Simulation summary

| Compound | Space group | System | Theory | Result |
|---|---|---|---|---|
| Sc2In2GaN5 | Immm, No. 71 | - | optB88-vdW | calculated minimum direct band gap 1.009 eV |
| Ti6MoWFe4 | I4/mmm, No. 139 | - | MACE-MPA-0 (machine-learned potential) | mean atomic volume 14.1 Å³ per atom |
| In3Al4P2As5 | Cm, No. 8 | - | mTASK | calculated largest energy gap near the Fermi level 2.614 eV; calculated energy gap between occupied and unoccupied states 2.614 eV |
| TaRu3Ge2 | P4/mmm, No. 123 | (1 1 0)-oriented surface, t_film = 8.5 Å | DFT-LDA | DOS within ~0.2 eV of EF 0.419 states/eV per atom |